Computed values

formula	system	method	remark	ΔEB(Ga 1s, initial state) with respect to the pristine-film Ga average [eV]	initial-state ΔBE(Ga 1s) vs. the same atom without the defect [eV]
low-density amorphous InGaZnO₄ (4.75 g/cm³)	Ga atom (bonded to 4 O; 3.85 Å from the defect) at an O vacancy (charge +2; the missing O was bonded to 2 In and 1 Ga; nearest metals In at 2.1 Å, In at 2.3 Å, Ga at 2.7 Å, Ga at 3.3 Å and Ga at 3.9 Å)	r2SCAN	not checked against measurements; a learned potential made the glass; without the cell's charged background, about 0.2 eV higher per unit of positive charge; with the core hole its sign may differ	0.07	0.04